K$_{4}$ZnSb$_{2}$ (10-10) [R-3m], 6.9 Å film; HISS+SOC; WF 2.81 eV
Pt$_{3}$Cu$_{2}$In (0 1 0) [Cmmm], 6.0 Å film; DFT (PBEsol); WF 4.96 eV
CaScTaIr2 [I-4m2], (100) surface, 4.3 Å film; HSE12s; WF 3.30 eV
Mn3Co [P63/mmc], (0001) surface, 5.8 Å film; DFT-LDA (remark: doubtful); WF 5.03 eV